Computed values

| Compound | Space group | Case | Functional | Remark | Result |
|---|---|---|---|---|---|
| monoclinic HfO2 | P21/c | Mg substituting for Hf, 1 in 8 | r²SCAN | - | net spin magnetic moment per cell 2 μB; largest atomic spin magnetic moment 0.617 μB |
| scheelite-type zirconium silicate | - | Cu dopant on a Si site, 1 in 4 | PBEsol | - | net spin magnetic moment per cell 1 μB; largest atomic spin magnetic moment 0.293 μB |
| CsK2CoO2 | I4/mmm, #139 | Rb dopant on a Cs site, 1 in 5 | r²SCAN | - | net spin magnetic moment per cell 10 μB; largest atomic spin magnetic moment 1.756 μB |
| zirconium germanate (ZrGeO4) | C2/c, #15 | Sc dopant on a Zr site, 1 in 4 | SCAN | - | net spin magnetic moment per cell 1 μB; largest atomic spin magnetic moment 0.084 μB |
| B3 beryllium selenide | - | Au dopant on a Be site, 1 in 27 | OFR2 | doubtful | net spin magnetic moment per cell 0.257 μB; largest atomic spin magnetic moment 0.053 μB |
| K2NaAg3C6N6 | P-31m, #162 | neutral N vacancy defect, 36-atom cell | DD-RSH-CAM | - | net spin magnetic moment per cell 3 μB |
| HgZn2S3 | Cm, #8 | As dopant on a S site (next to 2 Hg and 2 Zn), 1 in 15 | PBEsol | doubtful: it relaxed to a cell whose proportions differ from the given one's by over 8% | net spin magnetic moment per cell 0.708 μB; largest atomic spin magnetic moment 0.132 μB |
| two-layer pseudowollastonite (CaSiO3) | C2/c | Nb substituting for Si (site 1 of 2), 1 in 6 | PBEsol | - | net spin magnetic moment per cell 1 μB |
| In4Ga3PAs6 | P1, #1 | neutral In vacancy defect (site 1 of 4), 28-atom cell | r²SCAN | doubtful: the moment doesn't fit the electron count, so bands are partly filled on this k-mesh | net spin magnetic moment per cell 0.679 μB; largest atomic spin magnetic moment 0.298 μB |
| yttrium pyrosilicate (Y2Si2O7) | P21/m, #11 | Bi dopant on a Si site (site 1 of 2), 1 in 8 | PBEsol | - | net spin magnetic moment per cell 1 μB; largest atomic spin magnetic moment 0.222 μB |
| IrAsTe | P213 | neutral Ir-on-Te antisite, 48-atom cell | PBEsol | - | net spin magnetic moment per cell 1 μB; largest atomic spin magnetic moment 0.374 μB |
| BaGd2O4 | Fd-3m | neutral Ba vacancy, 28-atom cell | PBEsol | - | net spin magnetic moment per cell 54 μB; largest atomic spin magnetic moment 6.814 μB |
| Ga6Al2NP7 | Pm, #6 | neutral Ga vacancy defect (site 4 of 6), 32-atom cell | r²SCAN+D4 | doubtful: the moment doesn't fit the electron count, so bands are partly filled on this k-mesh | net spin magnetic moment per cell 1.667 μB; largest atomic spin magnetic moment 0.652 μB |
| NbAsO5 | P4/n | Zr substituting for Nb, 1 in 4 | r²SCAN | - | net spin magnetic moment per cell 1 μB; largest atomic spin magnetic moment 0.626 μB |
| iron (Fe) | Fm-3m, #225 | substitutional Li dopant, 1 in 27 | HSE12s | doubtful: the cells may be in different spin or electronic states, so their differences needn't come from the stated change | net spin magnetic moment per cell 84 μB |
| tetragonal bismuth chloride oxide | - | neutral Cl vacancy defect, 24-atom cell | PBEsol+D3 | doubtful: the moment doesn't fit the electron count, so bands are partly filled on this k-mesh | net spin magnetic moment per cell 0.830 μB; largest atomic spin magnetic moment 0.038 μB |
| SrI4 | P-1 | neutral I vacancy (next to 2 I and 1 Sr), 30-atom cell | PBEsol | doubtful: the moment doesn't fit the electron count, so bands are partly filled on this k-mesh | net spin magnetic moment per cell 0.754 μB; largest atomic spin magnetic moment 0.280 μB |
| germanium disulfide (GeS2) | I-42d, #122 | Au dopant on a Ge site, 1 in 10 | MS2 | - | net spin magnetic moment per cell 1 μB; largest atomic spin magnetic moment 0.111 μB |
| Fe3Co5 | R-3m, #166 | Ga dopant on a Co site (next to 8 Co), 1 in 20 | r²SCAN | doubtful | net spin magnetic moment per cell 70.2 μB |
| MgCd2STe2 | P3m1, #156 | In dopant on a Cd site (next to 3 S and 1 Te), 1 in 8 | r²SCAN+D3(BJ) | doubtful: the moment doesn't fit the electron count, so bands are partly filled on this k-mesh | net spin magnetic moment per cell 0.556 μB; largest atomic spin magnetic moment 0.134 μB |
| calcium strontium orthosilicate (SrCaSiO4) | P21/m, #11 | Al dopant on a Si site, 1 in 4 | vdW-DF2 | - | net spin magnetic moment per cell 1 μB; largest atomic spin magnetic moment 0.602 μB |
| CaTiGeO5 | C2/c, #15 | Bi dopant on a Ge site, 1 in 4 | SOGGA | - | net spin magnetic moment per cell 1 μB; largest atomic spin magnetic moment 0.230 μB |
| Ba2Bi2O2Se3 | C2/m | Sn substituting for Bi, 1 in 6 | PBEsol | doubtful | net spin magnetic moment per cell 0.123 μB; largest atomic spin magnetic moment 0.012 μB |
| MgP2H10O10 | P-1 | Ge substituting for P, 1 in 4 | optB88-vdW | - | net spin magnetic moment per cell 1 μB; largest atomic spin magnetic moment 0.105 μB |